MACE-MPA-0 (machine-learned potential) predicts that Ni2AgSb [Fm-3m] has an average volume per atom of 15.1 Å^3/atom.